compound, symmetry, case, method, cell volume per atom [A^3/atom]
RbCdInI4Br2, C2, -1.5% biaxial strain in the (001) plane, PET-MAD-S 1.6 (machine-learned potential), 41.9
ordered Cd0.6Zn0.4Te, No. 119, -, Stillinger-Weber (force field), 31.6